Calculated properties

[PBEsol] MoSi2C3 in P3m1: near-Fermi-level density of states (DOS, window half-width ≈ 0.4 eV) = 0.265 states/eV per atom
[PBE] Fe₇Co in #229, substitutional Au impurity at the Co site, 1 in 4: near-Fermi-level density of states (DOS, window half-width ≈ 0.4 eV) = 0.787 states/eV per atom, DOS spin polarization near EF = -6.31 %, largest local magnetic moment (spin contribution) = 2.531 μB
[optB88-vdW] ZrAs2 in Pnma: near-Fermi-level density of states (DOS, window half-width ≈ 0.4 eV) = 0.185 states/eV per atom
[rev-vdW-DF2] WTaTe₄ in #187, substitutional Sc impurity at the W site, 11.1% Sc: near-Fermi-level density of states (DOS, window half-width ≈ 0.4 eV) = 0.514 states/eV per atom
[r²SCAN] MoTaS4 in P-6m2, neutral Ta interstitial, 24-atom cell (remark: doubtful: the average over energy may be far from the value at the Fermi level itself, and can even change the other way): near-Fermi-level density of states (DOS, window half-width ≈ 0.4 eV) = 0.267 states/eV per atom
[PBE] C15 TiCo2 in Fd-3m: near-Fermi-level density of states (DOS, window half-width ≈ 0.4 eV) = 1.384 states/eV per atom
[r²SCAN] ordered W₀.₇₅Mo₀.₂₅Si₂ in #10: near-Fermi-level density of states (DOS, window half-width ≈ 0.4 eV) = 0.100 states/eV per atom
[PBEsol] C15b Be₅Au, substitutional Si impurity at the Be site (6-fold site), 2.5% Si: near-Fermi-level density of states (DOS, window half-width ≈ 0.4 eV) = 0.172 states/eV per atom
[PBEsol] TaTi₃Si₄ in #47, substitutional Zr impurity at the Ti site (site 2 of 3), 1 in 12: near-Fermi-level density of states (DOS, window half-width ≈ 0.4 eV) = 0.586 states/eV per atom
[PBE] Sn₂GeCSi₈ in #8: near-Fermi-level density of states (DOS, window half-width ≈ 0.4 eV) = 0.097 states/eV per atom
[GFN1-xTB (tight binding)] TaSi₄C₅ in #156: near-Fermi-level density of states (DOS, window half-width ≈ 0.4 eV) = 0.230 states/eV per atom
[PBE+D2] RuNi2AgAl4 in R-3m, Si substituting for Al (next to 1 Ag, 6 Al, 4 Ni and 3 Ru), 25% Si: near-Fermi-level density of states (DOS, window half-width ≈ 0.4 eV) = 0.341 states/eV per atom
[LDA] WSn₃S₈ in #166, substitutional In impurity at the Sn site, 8.33% In: near-Fermi-level density of states (DOS, window half-width ≈ 0.4 eV) = 0.351 states/eV per atom
[r²SCAN] SnGe₂C in #160, substitutional Si impurity at the Ge site (next to 3 Ge and 1 Sn), 1 in 14: near-Fermi-level density of states (DOS, window half-width ≈ 0.4 eV) = 0.051 states/eV per atom
[PBEsol] TiWSi4 in F222, Zr substituting for Ti, 1 in 6: near-Fermi-level density of states (DOS, window half-width ≈ 0.4 eV) = 0.344 states/eV per atom
[PBE] hcp Ag: near-Fermi-level density of states (DOS, window half-width ≈ 0.4 eV) = 0.283 states/eV per atom
[LDA] SnGeSe4 in P2/m, As substituting for Se (next to 2 Ge and 1 Sn), 1 in 16: near-Fermi-level density of states (DOS, window half-width ≈ 0.4 eV) = 0.332 states/eV per atom
[PBE] Mg₆Zn₂BN in #123: near-Fermi-level density of states (DOS, window half-width ≈ 0.4 eV) = 0.392 states/eV per atom
[PBEsol] YIrAl in #74, substitutional Zn impurity at the Al site, 12.5% Zn: near-Fermi-level density of states (DOS, window half-width ≈ 0.4 eV) = 0.625 states/eV per atom
[r²SCAN] TiTaRu₂ in #123, neutral Ti on the Ta site, 32-atom cell (remark: doubtful): near-Fermi-level density of states (DOS, window half-width ≈ 0.4 eV) = 0.603 states/eV per atom
[revPBE] NaYBi in I4/mmm: near-Fermi-level density of states (DOS, window half-width ≈ 0.4 eV) = 0.471 states/eV per atom
[LDA] Au₂CuSn in #99: near-Fermi-level density of states (DOS, window half-width ≈ 0.4 eV) = 0.267 states/eV per atom
[LAK] TaWMoN3 in Pmn21: near-Fermi-level density of states (DOS, window half-width ≈ 0.4 eV) = 0.435 states/eV per atom
[SCAN] GeSi₃C₃Sn in #156: near-Fermi-level density of states (DOS, window half-width ≈ 0.4 eV) = 0.124 states/eV per atom
[RPBE] CeCo₂Si₂ in #139, neutral Co on the Ce site, 25-atom cell: near-Fermi-level density of states (DOS, window half-width ≈ 0.4 eV) = 1.211 states/eV per atom
[PBEsol] ordered Ta₀.₂Nb₀.₈N in #38, substitutional F impurity at the N site (site 3 of 5), 10% F: near-Fermi-level density of states (DOS, window half-width ≈ 0.4 eV) = 0.187 states/eV per atom
[PBEsol] VNb₂CN₂ in #187, substitutional Mo impurity at the vanadium site, 1 in 4: near-Fermi-level density of states (DOS, window half-width ≈ 0.4 eV) = 0.324 states/eV per atom
[r2SCAN+D3(BJ)] NbW₃Se₈ in #25: near-Fermi-level density of states (DOS, window half-width ≈ 0.4 eV) = 0.263 states/eV per atom
[PBEsol] WCo3 in Pmmm: near-Fermi-level density of states (DOS, window half-width ≈ 0.4 eV) = 1.111 states/eV per atom, DOS spin polarization near EF = -23.76 %, largest local magnetic moment (spin contribution) = 1.330 μB
[PBE+D3(BJ)] AlCu in R-3m, neutral Al-on-Cu antisite, 32-atom cell: near-Fermi-level density of states (DOS, window half-width ≈ 0.4 eV) = 0.307 states/eV per atom
[PBEsol] ordered Ta₀.₈Nb₀.₂N in #187: near-Fermi-level density of states (DOS, window half-width ≈ 0.4 eV) = 0.071 states/eV per atom
[PBEsol] Heusler Ni₂MnSn: near-Fermi-level density of states (DOS, window half-width ≈ 0.4 eV) = 0.650 states/eV per atom, DOS spin polarization near EF = -26.25 %, largest local magnetic moment (spin contribution) = 3.464 μB